Computed values

CsOs2O6 (Fd-3m), +3% biaxial strain in the (001) plane, other dimensions held / PBEsol / near-Fermi-level density of states (DOS, window half-width ≈ 0.4 eV): 0.644 states/eV per atom / energy difference ΔE with respect to the unstrained lattice: 24.94 meV atom⁻¹ / average of the two in-plane principal stresses (tension taken as positive): 8.919 GPa